{"compound": "tin(IV) sulfide (SnS2)", "space_group": "No. 227", "system": "Co_Sn center", "method": "r²SCAN with HSE06 band edges", "remark": "further charges may be stable", "number of unpaired electrons (q = +2)": 1, "number of unpaired electrons (q = 0)": 1, "number of unpaired electrons (q = -1)": 0.00}
{"compound": "Bi2Al4O9", "space_group": "Pbam", "system": "Al vacancy, site 4e at 0 0 0.26", "method": "r²SCAN with HSE06 band edges", "remark": "further charges may be stable", "number of unpaired electrons (q = +1)": 0.00, "number of unpaired electrons (q = -2)": 1, "number of unpaired electrons (q = -3)": 0.00}